With HSE06 on r²SCAN geometries, we obtain for an O atom (bonded to 1 In, 1 Ga and 2 Zn; 2.75 Å from the defect) at an O vacancy holding one H (charge +1; as H on metal; the missing O was bonded to 1 In, 1 Ga and 2 Zn; nearest metals Zn at 1.8 Å, In at 2.2 Å, Zn at 2.3 Å, Zn at 3.0 Å and Ga at 3.1 Å) in amorphous InGaZnO4 cooled from the melt at 3 K/ps (remark: such values missed their lab check; a learned potential made the glass) a C_Q (e²qQ/h) of ¹⁷O of -2.10 MHz.